First-principles data

At the r²SCAN+rVV10 level, Rb2AgSbCl6 (space group P2_1/c) shows a per-atom electron population of the occupied Sb(5p) states of 2.0, a per-atom electron population of the occupied Cl(3p) states of 5.6 and an occupied Cl 3p band centre relative to the VBM of -3.23 eV.